According to r²SCAN+rVV10, F/Cu(111) with 18.2 F atoms nm⁻² adsorbed on the originally clean surface (lateral cell area of 0.66 nm²) (remark: a rebuilt layer, which a real surface needn't reach; from a provisional projection) has an average F-Cu ICOHP for added F bonded to 3 Cu (at least one of them more than 0.6 Å above the F) of -1.21 eV and an average order of the F–Cu bonds as given by ICOBI for introduced fluorine (coordinated by 3 Cu, at least one exceeding its height by more than 0.6 Å) of 0.13.